DFT results

Calculations on NpLi2N2 [#164] with DFT (r2SCAN) yield a shear modulus of elasticity of 77.6 GPa and an E-modulus of 192 GPa.